Simulation summary

compound	space group	functional	remark	magnetic moment [μB per atom]
orthorhombic MgMnTiO4	Imma	DFT-r2SCAN	-	0.00
cubic lanthanum stannate (La2Sn2O7)	Fd-3m	HSEsol	-	0.00
cubic Sc3Ga5O12	Ia-3d	DFT-r2SCAN	-	0.00
rhombohedral BiInSe3	R3m	r2SCAN+rVV10	-	0.00
monoclinic ordered In0.5Ga1.5O3	Cm	DFT-r2SCAN	-	0.00
Mg5Te4S	I-4m2	HSEsol	-	0.00
monoclinic MgZn2Se3	Cc	DFT-r2SCAN	-	0.00
tetragonal CeCu4Ga4Al4	I4/mmm	DFT-r2SCAN	the magnetic order is undecided	0.00
BaSb2O6	P-31m	r2SCAN+rVV10	-	0.00
rhombohedral Y3RhO6	R-3	DFT-r2SCAN	-	0.00
triclinic Li3Mn3Ti2O10	P-1	r2SCAN+U	-	0.00
trigonal TbAu2TlAs2	P-3m1	DFT-r2SCAN	4f moments left out	0.00